RPA@r2SCAN predicts that tetragonal Nb2Co2SiGe (P-4m2, no. 115) has an E_mix (ref. NbCoGe and NbCoSi, both F-43m) of -4.243 meV per atom. DFT-r2SCAN predicts that the (10-10) surface of TlCoCl3 (P63/mmc) (5.9 Å film) has an electron affinity of 4.48 eV. PBEsol+DMFT predicts that an ultrathin sheet of monoclinic PdTeI2 (P2_1/m, no. 11) (2-layer) has a largest local d moment surviving at long times in the paramagnet of 0.018 μ_B and a largest equal-time local magnetic moment of any d shell of 0.713 μ_B. SevenNet-l3i5 (machine-learned potential) predicts that tetragonal RhGaO4 (I4_1md, no. 109) has a cell volume per atom of 10.6 Å^3/atom. DFT-r2SCAN predicts that BaCuAgO2 (C2/c) has a cell volume per atom of 17.5 Å^3/atom. DFT-r2SCAN gives the (010) surface of Pd5Au (C2/m) (4.1 Å film) a mean nearest-neighbour distance of 2.670 angstrom, a vertical distance between the film's topmost and bottommost nuclei of 2.631 angstrom and a smallest interatomic separation of 2.630 angstrom. DFT-PBEsol predicts that a Mn_Ge center in scheelite HfGeO4 (substitution level 1/4) has a substitution energy of 1.10 eV. DFT-PBEsol gives trigonal RaCoO6At (P312, no. 149) a wavenumber of the lowest-lying optical phonon at the Brillouin zone centre (negative if imaginary) of 74.61 cm⁻¹. DFT-HSE06 predicts that Hf substituting for Ti in SnB2TiO6 (R-3) (1 in 4) has an a of 4.916 angstrom, a c lattice constant of 16.38 angstrom, a doped-site bond distance d_avg, averaged over the 6 nearest neighbours of 2.066 angstrom and a lattice volume change on a per-atom basis of 2.179 %. DFT-PBEsol predicts that cubic Ti6In2N (Fm-3m, no. 225) has a cell volume per atom of 15.7 Å^3/atom. DFT-r2SCAN predicts that the orthorhombic SrPtZn (010) surface (Pnma, no. 62) (d_slab = 6.7 Å) has a WF of 3.19 eV. PET-OMAD-S (machine-learned potential) gives an In_Ti× center in tetragonal Hf2Ti4In2C (I4/mmm, no. 139) (supercell size: 36 atoms, reference: pure elements) (remark: doubtful: it relaxed to a cell whose proportions differ from the given one's by over 8%) an energy of formation of 1.07 eV.